## SiH2(NHtBu)2 adsorbed on α-cristobalite SiO2(101) with 4.9 F per nm², coverage 0.61 per nm², intact
r²SCAN+rVV10 results
sum of the net atomic Bader charges over the adsorbate: 0.05 e
vacuum level shift upon adsorption: -0.35 eV

## atomic I adsorbed on Si-terminated MnP-type RhSi(011) (axes b < a < c) precovered with 20.2 Rh per nm², 1.58 nm² cell
rev-vdW-DF2 results
Bader net charge Q_ads: -0.06 e
adsorption-induced work function change: -0.14 eV
harmonic ν_max of the adsorbate: 124 cm⁻¹